First-principles data

Compound & Symmetry & Functional & Energy of mixing from Bi2S3 and Bi2Se3 in the R-3m structure [meV/atom] \\
\hline
Bi2Se2S & P2/m & PBE+D3(BJ) & 10.77 \\